Computed values

compound & case & functional & remark & ⁷¹Ga quadrupolar coupling constant C_Q [MHz] & EFG tensor asymmetry \\
\hline
amorphous InGaZnO4 of low density (5.53 g/cm³) & Ga atom (bonded to 3 O and 1 H; to 4 O without the defect; 1.72 Å from the defect) at an O vacancy holding one H (charge +1; as H on metal; the missing O was bonded to 1 In and 2 Ga; nearest metals Ga at 1.8 Å, Ga at 1.8 Å, In at 2.2 Å, Zn at 3.4 Å and In at 3.4 Å) & r²SCAN & such values missed their lab check; a learned potential made the glass & 24.7 & 0.80 \\